bare Cu(111) surface, surface Cu atom (bonded to 9 Cu, and to F of the adsorbate; level with the adsorbate-free surface's top heavy atom; one of 4 alike) beside reacted F2 (split into 2 × F (on Cu)), θ = 1.14 nm⁻²
functional: r²SCAN+rVV10
remark: other products may be lower
shortest Cu–Cu bond: 2.45 Å
length of the longest copper–copper bond: 2.67 Å
d(Cu–F_ads): 2.01 Å